First-principles data

a 6-atom Ru cluster on bare MgO(100), lowest heaped or upright form
functional: r²SCAN+rVV10
min. d(Ru–Ru), intracluster: 2.29 angstrom
distance to the nearest surface O atom: 2.19 angstrom
net Bader charge of the cluster: -0.48 e
cluster-projected net spin moment, Hirshfeld scheme: 3.5 μ_B
adhesion energy relative to the free cluster frozen in its supported geometry (positive = bound): 5.10 eV

gas-phase dissociation i-C4H10 → iPr + CH3, parent molecule: isobutane
functional: ωB97M-V//ωB97X-D3(BJ)
remark: not checked against measurements
energy required to break the bond at T = 0 K: 3.69 eV

amorphous SiO2 with 4.1 OH per nm², band of the skeletal bend at N bonded to two C and Si (mixed with the skeletal bend at Si bonded to two C, N and O; one mode per cell) at the reacting site after the step O-H* + SiMe3(NMe2) → O-SiMe2(NMe2)* + CH4, 1.5 nm² cell
functional: rev-vdW-DF2
remark: not checked against measurements; one small patch, and a learned potential made the glass; the product may have lower forms; less sure, as it couples to atoms that were held
integrated IR absorption intensity per cell, polarised along the surface normal: 6.7 km/mol

AlRh (space group Pm-3m, No. 221), Rh vacancy defect (v_Rh)
functional: PBEsol + dilute-defect thermodynamics with r²SCAN vibrations
remark: the same calculation in r2SCAN missed its lab check on diffusion in compounds
base-10 logarithm of the equilibrium number of defects per lattice site at 400 °C in the stoichiometric compound: -8.4
log10 of the equilibrium defect concentration per lattice site at 400 °C with 0.2 at.% excess Al: -2.4
log10 of the equilibrium defect concentration per lattice site at 400 °C with 0.2 at.% excess Rh: -14.3

interstitial Ir in amorphous Hf₄₁Si₁₁N₄₈, atom relaxed after insertion at the largest voids, unweighted mean over sites
functional: r²SCAN
remark: a learned potential made the glass
Bader charge of Ir at the saddle point of the lowest-barrier hop: -1.55 e
Bader atomic volume of Ir at the saddle point of the lowest-barrier jump: 25.2 Å^3
magnetic moment of Ir at the saddle point of the lowest-barrier hop: 0.0 μ_B
Ir nearest-neighbor distance in the transition state of the easiest hop: 2.18 angstrom

Pt5CdAs (space group P4/mmm), r2SCAN structure
functional: PBEsol + Boltzmann transport with a constant mean free path
remark: the same calculation in r2SCAN missed its lab check
low-field Hall coefficient R0 for H ∥ a at T = 295 K: 6.65 ×10⁻¹⁰ m³/C
295 K low-field ordinary Hall coefficient (B along c, electrons negative, holes positive): 3.03 ×10⁻¹⁰ m³/C
direction-averaged initial slope dρ_H/dB of the ordinary Hall resistivity at 295 K (negative if electron-like): 5.44 ×10⁻¹⁰ m³/C

w-Al₀.₇₅Sc₀.₂₅N with 6.25% O on the anion sublattice and 2.08% compensating vacancies on the cation sublattice, (0001) film, εxx = εyy = -2%, single SQS cell (Al₃₅Sc₁₂N₄₅O₃)
functional: r²SCAN
remark: not checked against measurements
low-frequency dielectric constant for E ⊥ c, clamped cell: 8.67
ε33^S (static): 10.85

aqueous species Co(C₅H₅N)(H₂O)₅²⁺, octahedral, quartet, ligand bound by 1 ring N; ligand, in any protonation state: pyridine
functional: ωB97M-V/SMD//B3LYP-D4 with no outer waters
WBI between Co and the donor N atom in the ligand ring: 0.22
min. Co–O(aqua) Wiberg bond order (WBO): 0.15
Co–H₂O Wiberg bond order (highest value): 0.16

a-In–Ga–Zn–O with cation ratio In:Ga:Zn = 2:1:2, Zn atom (neighbours O at 1.93, 1.96 and 2.01 Å; nearest metal Zn at 2.81 Å; 1.47 Å from the defect) with the most spin in its sphere at an O vacancy (charge +1; the missing O was bonded to 1 In and 3 Zn; nearest metals Zn at 1.5 Å, Zn at 2.1 Å, In at 2.5 Å, Zn at 3.5 Å and Ga at 3.6 Å)
functional: HSE06 on r²SCAN geometries
remark: not checked against measurements; a learned potential made the glass; it may ionize in a larger cell; the isotropic part lacks core polarization; this form is never the stable one in HSE06
isotropic ⁶⁷Zn hyperfine coupling constant: 397 MHz
smallest-magnitude principal value of the ⁶⁷Zn hyperfine tensor: 386 MHz
principal ⁶⁷Zn hyperfine coupling constant of intermediate magnitude: 387 MHz
principal ⁶⁷Zn hyperfine coupling constant of largest magnitude: 420 MHz

Cl⁻ formation from gaseous WSCl₄ by electron-induced ion-pair dissociation, leaving WSCl₃⁺
functional: r²SCAN-D4//ωB97X-D3(BJ)
remark: not checked against measurements
reaction threshold energy from thermochemistry at 0 K: 7.09 eV

the gas-phase reaction Cr(CO)5(SMe2) → Cr(CO)5 + Me2S
functional: PBE0-D3(BJ)
Cr-S bond length to the leaving ligand in the reactant: 2.405 angstrom
total WMBO to the leaving ligand: 0.35
relaxed force constant of the dissociating bond: 102 N/m
Bader charge of the leaving ligand in the reactant: 0.13 e
vertical bond dissociation energy, electronic energy only: 153 kJ/mol

a-InGaZnO₄ at a low density of 5.24 g/cm³, Ga atom (bonded to 4 O; 3.89 Å from the defect) at interstitial H (charge -1; as a hydroxyl; nearest metals Ga at 2.4 Å, Zn at 2.5 Å, Zn at 2.5 Å, In at 2.6 Å and In at 3.1 Å)
functional: LAK on r²SCAN geometries
remark: such values missed their lab check; a learned potential made the glass; metals trap two of the electrons, and in HSE06 such forms are almost never as stable as charge +1; includes a lasting rearrangement of the glass
⁷¹Ga QCC (C_Q): -10.6 MHz